scandium silicide ScSi$_2$ (I4$_1$/amd, #141)
functional: r²SCAN
D(E) averaged from about 0.2 eV below to about 0.2 eV above E$_F$: 0.372 states/eV per atom
Drude plasma energy ħω_p averaged over directions: 4.903 eV
Drude plasma frequency for light polarized in the basal plane: 3.878 eV
Drude plasma frequency for light polarized along c: 6.484 eV
ρ$_{0λ}$ averaged over transport directions: 14.43 10⁻¹⁶ Ω m²
resistivity–mean free path product in the basal plane: 20.30 10⁻¹⁶ Ω m²

strontium lanthanum oxide SrLa$_2$O$_4$ (Fd-3m, #227)
functional: r²SCAN
remark: without LO-TO splitting
highest Γ-point phonon frequency: 487 cm-1